compound  space group  case  theory  remark  CBM depth below vacuum [eV]  lab value
WZ AlAs  -  (10-10)-oriented surface, 10.4 Å slab  LAK  -  3.52  AlAs (F-43m): electron affinity = 3.5 eV (300 K)
tetragonal HfO2  -  (100)-oriented surface, 3.6 Å slab  HSE06@PBE  -  1.60  HfO2 (phase not stated): electron affinity = 2.5 eV
wurtzite GaSb  P63mc  (11-20) surface, 8.5 Å film  DFT-r2SCAN  -  3.82  GaSb (cubic, F-43m): electron affinity = 4.06 eV (300 K)
PtPBr  No. 156  freestanding sheet, 3L  PBE+D3(BJ)  doubtful  4.51  -